Calculated properties

optB88-vdW//rev-vdW-DF2 predicts that the reaction MoH(Cp)* → MoH* + (Cp)* on Mo(321) (remark: the same calculation in rev-vdW-DF2 missed its lab check; only an estimate, as no saddle converged) has an intrinsic activation energy of the surface step, from the adsorbed reactant of 1.25 eV.
optB88-vdW//rev-vdW-DF2 predicts that (CH<sub>3</sub>)<sub>3</sub>CNH<sub>2</sub>(a) → CH<sub>3</sub>C(CH<sub>2</sub>)(CH<sub>3</sub>)NH<sub>2</sub>(a) + H(a) on the Ru(0001) facet (remark: the same calculation in rev-vdW-DF2 missed its lab check) has an intrinsic activation energy of the surface step, from the adsorbed reactant of 0.69 eV and an E<sub>a</sub>,app (from the gas-phase reactant) of -0.79 eV.
rev-vdW-DF2 gives Ta(HI)NI<sub>3</sub>* → TaNI<sub>3</sub>* + HI* on the N-terminated ε-TaN(10-11) surface (remark: this method missed its lab check; the path may rise further; only an estimate, as no saddle converged) an intrinsic activation energy of the surface step, from the adsorbed reactant of 0.00 eV.
optB88-vdW//rev-vdW-DF2 predicts that the reaction SiCl2OCH(CH2N(CH3)2)(CH3)* → SiClOCH(CH2N(CH3)2)(CH3)* + Cl* on Ni/Si-terminated NiSi(010) (axes b < a < c) (remark: the same calculation in rev-vdW-DF2 missed its lab check; the surface itself rearranges) has an intrinsic activation energy of the surface step, from the adsorbed reactant of 0.61 eV.
r2SCAN+rVV10//rev-vdW-DF2 gives *CO<sub>2</sub> → *CO + *O on CoSi<sub>2</sub>(111) (Si-terminated) (remark: the same calculation in rev-vdW-DF2 missed its lab check; the barrier may be too low, as DFT didn't follow the whole path) an intrinsic activation energy of the surface step, from the adsorbed reactant of 0.94 eV and an E<sub>a</sub>,app (from the gas-phase reactant) of 0.03 eV.
optB88-vdW//rev-vdW-DF2 gives CF<sub>2</sub>CCHC(CF<sub>2</sub>)OH_ads → CF<sub>2</sub>CCHC(CF<sub>2</sub>)O_ads + H_ads on aluminum-terminated theta-phase CuAl<sub>2</sub>(001) (remark: the same calculation in rev-vdW-DF2 missed its lab check) an intrinsic activation energy of the surface step, from the adsorbed reactant of 0.83 eV and an E<sub>a</sub>,app (from the gas-phase reactant) of -2.64 eV.
RPBE//rev-vdW-DF2 predicts that the reaction cyclo[CH2CH2CH2CH2CH2CH2]* → cyclo[CH2CH2CH2CH2CH2CH]* + H* on Si-terminated tetragonal MoSi2(112) (remark: the reactant is unbound in this method, so this means little) has an intrinsic activation energy of the surface step, from the adsorbed reactant of 1.44 eV.
optB88-vdW//rev-vdW-DF2 predicts that the reaction COH* → OH* + C* on Si-terminated NiSi2(111) (remark: the same calculation in rev-vdW-DF2 missed its lab check) has an intrinsic activation energy of the surface step, from the adsorbed reactant of 0.62 eV.